- ZrTiN<sub>2</sub> in R-3m, point defect F<sub>N</sub>, 1 in 14: GGA-PBE unit cell dimension a 3.149 Å, unit-cell parameter c 15.44 Å, mean distance between the dopant and its 6 nearest neighbours 2.410 Å, change in cell volume per atom 1.451 %
- AlN in F-43m, S substituting for N, 1 in 27: r²SCAN (remark: doubtful: it includes the strain energy of another functional's geometry) substitutional energy 3.92 eV